methyl-functionalized amorphous SiO2 (model of SiOCH) with 2.8 Si-CH3/nm² and 1.4 OH/nm², reaction O-H* + MoOF4 → O-MoF4(OH)*, 1.45 nm² supercell, gas pressure 10 Pa by transition-state theory on HSE06-D3(BJ)//r2SCAN+rVV10 (remark: r2SCAN+rVV10 missed its lab check on sticking probabilities; a higher saddle may lie on the way; an unconfirmed saddle; one patch of a glass that a learned potential made; the product can fall back, so it assumes a further step that takes 1 s; the slab may have a lower form; with estimated vibrations) => log10 of the site-normalised net rate (s⁻¹) at 150 °C, parallel reactions not considered -10.8, log10 of the site-normalised net rate (s⁻¹) at 250 °C, parallel reactions not considered -11.4, log10 of the site-normalised net rate (s⁻¹) at 350 °C, parallel reactions not considered -11.7, log10 of the site-normalised net rate (s⁻¹) at 450 °C, parallel reactions not considered -12.0